Calculated properties

When cubic HgMg3Te4 (space group No. 215) is calculated with HSE06, the ΔH_mix relative to HgTe (F-43m) and MgTe (F-43m) is 6.051 meV per atom.

When MgHg3Te4 (space group P-43m) is calculated with LDA, the ΔH_mix relative to HgTe (F-43m) and MgTe (F-43m) is 11.49 meV per atom.